First-principles data

Compound  Space group  Case  Functional  Distance between Pd and its nearest neighbor Al in the 0 charge state [Å]
Al4Sb3As  P-43m  interstitial Pd, an ordered alloy  HSE  2.50